First-principles data

r2SCAN ΔSCF on r2SCAN+rVV10 geometries run on monoclinic HfO2(001) hydroxylated to 7.6 bridged OH groups/nm², C atom (bonded to 3 H and C; 2.5 Å above the adsorbate-free surface's top heavy atom) of intact adsorbed acetylacetone (enol), θ = 0.95 nm⁻² (remark: not checked against measurements; at best metastable, as a reacted form is lower) finished: C 1s CLS (zero at C attached to 3 H and C in gas-phase acacH, with a heavy-atom bond length of 1.50 Å) = -0.77 eV, initial-state part of the C 1s shift (relative to C bonded to 3 H and C in gaseous Hacac, 1.50 Å from its heavy neighbour) = 0.34 eV, final-state (screening) part of the C 1s shift (relative to C bonded to 3 H and C in gaseous Hacac, 1.50 Å from its heavy neighbour) = -1.11 eV
HSE06+rVV10 on r2SCAN+rVV10 geometries run on one Ga atom on a free-standing octahedral (1T) PtSe2 monolayer missing one Se atom from the upper face and a nearest Se atom from the lower face (remark: the same calculation in r2SCAN+rVV10 missed its lab check; may not be converged) finished: depth of the deepest binding site below the free-atom energy (positive if bound) = 4.34 eV, ΔE_TS for atom permeation, referenced to the gas-phase atom = -3.32 eV, lowest-energy-site energy with respect to an adatom on the pristine monolayer = -2.62 eV, transition-state energy for passing through the sheet, relative to an adatom on the pristine sheet = -1.59 eV
DD-RSH-CAM run on silicon carbodiimide nitride (space group Aea2), vanadium substitutional on Si finished: minimum V–N interatomic distance in charge state -2 = 2.05 Å, V displacement from the ideal lattice site, charge state -2 = 0.40 Å
r²SCAN run on amorphous In-Ga oxide (In:Ga = 1:1), O atom (bonded to 4 In; 3.24 Å from the defect) at an O vacancy with one H 2.5 Å away (charge -1; as H on metal; the missing O was bonded to 3 In; the metals nearest to the vacant site are In at 1.6 Å, In at 1.9 Å, In at 2.2 Å, Ga at 3.2 Å and In at 3.5 Å) (remark: not checked against measurements; a learned potential made the glass; metals trap two of the electrons, and in HSE06 such forms are almost never as stable as charge +1; without the cell's charged background, about 0.2 eV higher per unit of positive charge; with the core hole its sign may differ) finished: initial-state O 1s core-level binding energy shift relative to the O average in the defect-free film = 0.10 eV, defect-induced initial-state shift in the O 1s binding energy of the same atom = 0.04 eV
GGA-PBEsol run on gallium(III) arsenide, Sc–vacancy pair moving on the Ga sublattice, path: the lowest for long-range travel, charge -3 (remark: a rival form or path lies close; the same calculation in r2SCAN missed its lab check) finished: migration volume ΔV_m = ∂E_m/∂P = -1.1 Å^3, strain derivative of the migration barrier for biaxial strain in the (001) plane (tensile positive), minimum over orientations = -32 meV/%, dE_m/dε for in-plane biaxial strain, (001) plane (ε > 0 in tension, max. over orientations) = 62 meV/%, lowest (signed) strain coefficient of the migration energy among orientations, under uniaxial tension along [110] = -25 meV/%, max. dE_m/dε over orientations (uniaxial stress ∥ [110], tensile ε > 0) = 65 meV/%
rev-vdW-DF2//r2SCAN+rVV10 run on α-cristobalite SiO2(101) at a hydroxyl coverage of 4.9 nm⁻² (one OH per silanol Si), reaction Sn-O-H* + Sn(NMe2)4 → Sn-O-Sn(NMe2)3* + HNMe2 (next cycle's ligand exchange; following O-H* + SnCl4 → O-SnCl3* + HCl and then O-SnCl3* + H2O → O-SnCl2(OH)* + HCl and then O-SnCl2(OH)* + H2O → O-SnCl(OH)2* + HCl and then O-SnCl(OH)2* + H2O → O-Sn(OH)3* + HCl; the grafted Sn is bonded to one O and one OH of the surface), simulation cell of area 1.63 nm² (remark: r2SCAN+rVV10 missed its lab check on barriers; a barrierless path may exist; the starting surface has a lower form) finished: transition-state energy above the adsorbed reactants = 0.19 eV, E_TS relative to the separated reactants = -1.68 eV, back-reaction barrier from the surface-bound products = 0.82 eV, overall barrier E_b (biggest climb from any state to a downstream state, up to and including desorption) = 1.30 eV
harmonic transition-state theory on rev-vdW-DF2 run on H2* → 2 H* on Al/Ir-terminated IrAl(110) with 4.9 I atoms per nm² preadsorbed, A = 1.02 nm² (remark: this method missed its lab check on clean surfaces' barriers) finished: log10 of the reverse reaction rate per site in s⁻¹ at unit coverages and 300 °C = -1.6, log10 of the unblocked reaction probability per gas-surface encounter at 300 °C (no blocking by the layer) = -10.9
PBEsol on r2SCAN geometries run on NbC (space group Fm-3m), Sn on Nb's site (remark: not checked against measurements; the ideal crystal is unstable in this method) finished: dissolution energy of Sn with elemental bulk Sn and Nb as reference states = 5.46 eV
RPBE//rev-vdW-DF2 run on CH3CH2I* dissociation to CH3CHI* + H* on F/Mo(110) with 10.7 F atoms/nm², A = 1.12 nm² (remark: the layer has a lower arrangement that the search missed; the layer rearranges into a higher form than its reference, and a lower one may exist; the clean surface's value is doubtful) finished: ΔE_a,app (covered − clean), with gas-phase reference states = 1.42 eV
r2SCAN ΔSCF run on amorphous In2O3, metal atom (of those within 4 Å) whose 1s level changes most at interstitial H (charge +1) (remark: not checked against measurements; a learned potential made the glass; some sites aren't minima in HSE06; some sites include a lasting rearrangement of the glass) finished: In 3d XPS BE shift variability between sites where the probed atom is In (1 SD, n = 29) = 0.24 eV
PBEsol on r2SCAN+rVV10 geometries run on MFM capacitor at 0 V (ferroelectric: tetragonal P4mm BaTiO3 (001), both electrodes: Pt (001)), 17 cation monolayers, BaO terminal planes, fcc Pt electrodes at the film's in-plane lattice, atomically sharp monodomain model, top-interface terminating cations all swapped for Sr, P↑ (toward the top interface) (remark: the same calculation in HSE06 missed its lab check) finished: electron injection barrier at the electrode from which the polarization points away = 0.54 eV, E_C − E_F at the interface that the polarisation points towards = 0.42 eV, Φ_p (P pointing away from the interface) = 1.28 eV, Φ_p (P pointing toward the interface) = 1.40 eV
r²SCAN run on amorphous oxide with a metal composition of In:Ga:Zn = 5:1:3, O atom (bonded to 2 In and 1 Ga; to 3 In and 1 Ga without the defect; 2.78 Å from the defect) at an O vacancy with one H 2.5 Å away (charge -1; as H on metal; the missing O was bonded to 3 In and 1 Zn; the metals nearest to the vacant site are In at 1.6 Å, In at 1.8 Å, Zn at 2.7 Å, In at 2.7 Å and In at 3.3 Å) (remark: not checked against measurements; a learned potential made the glass; metals trap two of the electrons, and in HSE06 such forms are almost never as stable as charge +1; without the cell's charged background, about 0.2 eV higher per unit of positive charge; with the core hole its sign may differ) finished: initial-state O 1s core-level binding energy shift relative to the O average in the defect-free film = -0.56 eV, defect-induced initial-state shift in the O 1s binding energy of the same atom = -0.33 eV
r2SCAN with a full core hole run on amorphous oxide with a metal composition of In:Ga:Zn = 3:2:1, O atom (neighbours Ga at 1.83 Å (which has 4 O), Zn at 2.12 Å (5 O), In at 2.19 Å (5 O), Zn at 2.21 Å (5 O)), quenched sample no. 8, free of defects, convolved with a 1 eV broadening function, energies calibrated on the observed peak of ZnO (remark: not checked against measurements; a learned potential made the glass) finished: O K-edge XANES peak height (absolute cross section, peak 1 of 2) = 1.28 Mb, maximum cross-section σ_max of O K-edge absorption peak 2 of 2 = 0.44 Mb
PBEsol on HSE06 geometries run on aluminum nitride, Ti–Zr complex (TiAl–ZrAl), charge -1, spin 1/2, about Cs symmetry, nucleus: N with 3 Al at 1.87 to 1.89 Å, 1 Ti at 2.09 Å and 1 Zr at 2.59 Å, 2.59 Å from the atom with the most spin (remark: the ground state is unsure; the sign means little, as η is near 1) finished: ¹⁴N quadrupole coupling constant e²qQ/h = 0.70 MHz
r2SCAN ΔSCF on r2SCAN+rVV10 geometries run on monoclinic ZrO2(-111) hydroxylated to 4.5 bridged OH groups/nm², surface Zr atom (bonded to 6 O; 1.8 Å below the adsorbate-free surface's top heavy atom) beside intact adsorbed Ti(NMe2)4, θ = 0.75 nm⁻² (remark: its lab check passed, but had no case like this; a bond of the surface opens; less sure for a transition metal in a compound) finished: Zr 3d5/2 binding energy shift relative to the substrate peak = 0.13 eV, initial-state component of the Zr 3d5/2 binding energy shift with respect to the substrate line = 0.13 eV, final-state contribution to the Zr 3d5/2 core-level shift relative to the substrate peak = 0.00 eV
DD-RSH-CAM run on luzonite Ga3AlAs4 (space group P-43m), interstitial Cr, an ordered alloy finished: minimum Cr–Ga interatomic distance in charge state +2 = 2.67 Å, minimum Cr–As interatomic distance in charge state +1 = 2.54 Å, minimum Cr–As interatomic distance in charge state 0 = 2.56 Å